Calculated properties

crystal  space group  system  functional  remark  surface energy γ [J/m^2]
Ta$_{2}$WMn  Fm$\bar{3}$m, no. 225  (110) surface plane, 6.6 Å thick film  PBEsol  -  3.18
HgZnTe2  I-42d  (110) surface, 6.7 Å film  MS-B86bl  doubtful: it includes the strain energy of another functional's geometry  0.15
ZrSSe  Pnma, no. 62  (010) surface plane, 7.7 Å thick film  HSE06  -  0.70
Ni$_{2}$AuIn$_{2}$  P4/mbm, no. 127  (100) surface plane, 13.7 Å thick film  r²SCAN+rVV10  doubtful: it includes the strain energy of another functional's geometry  1.73
Hf$_{2}$CN$_{4}$  P$\bar{3}$m1, no. 164  (11$\bar{2}$0) surface plane, 7.0 Å thick film  PBEsol  -  1.42
Mg$_{7}$InSn$_{2}$  I4/mmm, no. 139  (100) surface plane, 4.8 Å thick film  r²SCAN+D3(BJ)  -  0.77
Nb2WMo8  C2/m  (001) surface, 20.4 Å film  PBEsol  -  3.44
V$_{7}$Co  I4/mmm, no. 139  (100) surface plane, 6.2 Å thick film  r²SCAN  -  2.87
Ba$_{3}$Zn$_{2}$Ge$_{4}$  C2/m, no. 12  (001) surface plane, 8.9 Å thick film  PET-OMat-S (machine-learned potential)  -  0.52
MgY2Te4  C2/m  (010) surface, 8.5 Å film  PET-OMat-S (machine-learned potential)  -  0.39
TiNb$_{2}$Ru$_{3}$  P4/mmm, no. 123  (110) surface plane, 10.7 Å thick film  HSE06  doubtful: it includes the strain energy of another functional's geometry  2.45
TiNbMo$_{4}$Ru$_{2}$  R$\bar{3}$m, no. 166  (11$\bar{2}$0) surface plane, 6.6 Å thick film  PET-MAD-S 1.6 (machine-learned potential)  -  2.58